Computed values

Q: What does HSE06-D3(BJ)//r2SCAN+rVV10 give for the reaction Hf* + 4 F* + 3 SiI4(g) → Hf vacancy + HfFI3(g) + 3 SiFI3(g) at a top Hf atom (originally bonded to 6 F) on HfOF$_{2}$ in the amorphous phase (1.39 nm² cell) (remark: r2SCAN+rVV10 missed its lab check on which materials etch; one site of one small amorphous model)?
A: The energy change of the overall reaction per etched atom is 2.07 eV.